DFT results

amorphous InGaZnO$_4$ generated with a cooling rate of 3 K/ps, Zn atom (bonded to 5 O; to 4 O without the defect; 3.83 Å from the defect) at interstitial H (charge -1; as H on metal; nearest metals Zn at 1.8 Å, In at 1.9 Å, Zn at 2.5 Å, In at 3.4 Å and Zn at 3.5 Å) by LAK on r2SCAN geometries (remark: such values missed their lab check; a learned potential made the glass; usually not the lowest form at this charge; includes a lasting rearrangement of the glass) => quadrupole coupling C_Q of ⁶⁷Zn 26.5 MHz
hexafluoroacetylacetone (enol) adsorbed on amorphous SiO2 with 4.1 F per nm², undissociated, 0.69 molecules/nm² by r2SCAN+rVV10 (remark: one small patch, and a learned potential made the glass; the surface is metastable, as it has a lower form) => net Bader charge on the adsorbate -0.02 e, vacuum level shift on adsorption -0.19 eV
slab model of the orthorhombic Pbcn HfO$_2$ (111) surface (free-standing, 5 cation layers), reference cell for hkl: 4.9 × 5.7 × 5.2 Å, adsorbate loading per face: 2 H$_2$O per 48 Å² by r2SCAN+rVV10 (remark: not checked against measurements) => mean cation Bader charge in cation layer 1 (counted from the surface, mean of both faces) 2.65 e, mean cation Bader charge in cation layer 2 (counted from the surface, mean of both faces) 2.67 e, mean cation Bader charge in cation layer 3 (counted from the surface, mean of both faces) 2.67 e